DFT results

With PBEsol ΔSCF on r2SCAN+rVV10 geometries, we obtain for a surface Si atom (bonded to 3 Si, and to F of the adsorbate; 2.0 Å below the adsorbate-free surface's top heavy atom) beside reacted BF3 (split into CH3BF2 (with CH3 from the slab, with no bond to the surface) and F (on Si)) on CH₃-terminated Si(111) (one CH₃ per surface Si atom) (surface coverage 0.87 nm⁻²) (remark: its lab check passed, but had no case like this; other products may be lower) a Si 2p3/2 core-level binding energy (CLBE, from the surface's pre-adsorption vacuum level, aligned to one measured peak) of 104.29 eV and a Si 2p3/2 binding energy shift relative to the substrate peak of 1.09 eV.